DFT results

Calculations on Mo5MgSe8 in F-43m with vdW-DF3-opt1 yield a formation enthalpy of -0.29 eV/atom.